First-principles data

Ta at a Cu site of the [001] Σ5 (310) symmetric tilt grain boundary in θ-CuAl₂, area per solute atom of 0.91 nm² by RPBE (remark: not checked against measurements; a lower, rearranged form isn't counted) -> solute binding energy at the most stable site relative to a substitutional site in bulk CuAl₂, negative if bound -0.45 eV